DFT results

tetragonal NaIn2PS2 (space group I-4m2); DFT-r2SCAN; total magnetic moment per atom 0.00 μB per atom